- SrSnSe₂ (C2/m, #12), (311̄) surface: r2SCAN+rVV10 E_vac − E_VBM 4.2 eV
- Bi₁₀MnTe₇ (P3m1, #156): r2SCAN+rVV10 shear elastic modulus 19 GPa, Young's modulus E 48 GPa
- IrPt4Cu9Ga2 (P4/mmm): r2SCAN+rVV10 compression modulus 203 GPa
- orthorhombic LaYO₃ (Pnma, #62): PBEsol shear elastic modulus 63 GPa, Young's modulus E 166 GPa
- (SF6)(F2) (P-1), (010) surface: r2SCAN+rVV10 surface energy γ 0.1 J/m²
- CaSnF₆ (R3̄, #148): r2SCAN energy separation to the next conduction band at the CBM 4.33 eV, minimum energy spacing between the highest and second-highest valence bands near the band edge 0.00 eV, m_h* along the lightest direction 31.87 m0, highest hole effective mass in any crystal direction 32.56 m0, depth of the highest opposite-spin valence state below the valence band maximum 0.00 eV, splitting between the top two valence bands at the VBM 0.07 eV
- RbNaO (R-3m): r2SCAN+rVV10 volume 20 A^3/atom
- Sr₃Sc₂O₅Te (P4/mmm, #123): HSE06 calculated E_g (direct) 3.42 eV, calculated band gap with SOC 3.15 eV
- SmRuGe (Pnma, #62): r2SCAN (remark: 4f moments left out) magnetic moment 0.0 μB per atom
- Ti₃W₄C₇ (R3̄m, #166), isolated Cu solute atom: r2SCAN Cu solution energy E_sol 3.76 eV, copper solution energy E_sol at saturation 3.76 eV, volume change per Cu solute atom 0.0 Å3, heat of solution at saturation minus that from the element 0.00 eV
- Hf3Ge (P42/n), (100) surface: r2SCAN surface energy γ 2.0 J/m²
- Sr₁₆Bi₈Sc₇RhO₄₈ (P1̄, #2): r2SCANh magnetic moment 0.0 μB per atom